Formula & System & Method & Remark & Cross section at the 1st of 3 maxima in the O K-edge NEXAFS spectrum [Mb] & O K-edge XAS intensity at the top of peak 2 of 3 (as a cross section) [Mb] & Oxygen K-edge X-ray absorption cross section at peak 3 of 3 [Mb] \\
\hline
a-InGaZnO$_{4}$ at a low density of 5.53 g/cm³ & O atom (neighbours Ga at 1.85 Å (which has 4 O), Zn at 2.06 Å (5 O), In at 2.18 Å (5 O); 1.74 Å from the defect) at an O vacancy (charge +2; the missing O was bonded to 2 In and 2 Zn; nearest metals In at 2.0 Å, Zn at 2.5 Å, In at 2.6 Å, Zn at 3.1 Å and Zn at 3.3 Å), smeared by 1 eV, energy axis anchored to the peak position measured for ZnO & r2SCAN with a full core hole & not checked against measurements; a learned potential made the glass; includes a lasting rearrangement of the glass & 1.27 & 0.49 & 0.46 \\